DFT results

Co(EtCp)2 adsorbed on α-cristobalite SiO2(101) with 4.9 single silanols per nm², non-dissociative adsorption, θ = 0.61 nm⁻² by r2SCAN+rVV10 => deformation energy of the surface 0.06 eV, E(adsorbate in adsorbed geometry) − E(relaxed free adsorbate) 0.05 eV, E$_{int}$ between the deformed adsorbate and surface -0.99 eV, adsorption energy contribution from nonlocal vdW correlation -0.54 eV